At the TASK level, an O-vacancy defect near the Hf0.5Zr0.5O2(100) (orthorhombic)/SiO2 (amorphous) interface (layer: amorphous SiO2, distance from interface 1: 1.9 Å, bonded atoms: 2 Si) (remark: one site in one model; shallow levels aren't counted; the defect moves or rebonds away from this site; a nearby site is lower; a lower state of another sort isn't counted) shows a stable charge with the Fermi level at the VBM of orthorhombic Hf0.5Zr0.5O2 of 2 e and a stable charge with the Fermi level at the CBM of orthorhombic Hf0.5Zr0.5O2 of 0.00 e.

According to TASK, interstitial H near the interface of orthorhombic Hf0.5Zr0.5O2(100) on amorphous Al2O3 (2.5 Å into the amorphous Al2O3 from interface 2, bonded to 1 O at charge +1, bonded to 2 Al at charge -1) (remark: one site in one model; shallow levels aren't counted) has a stable charge with the Fermi level at the VBM of orthorhombic Hf0.5Zr0.5O2 of 1 e and a stable charge with the Fermi level at the CBM of orthorhombic Hf0.5Zr0.5O2 of -1 e.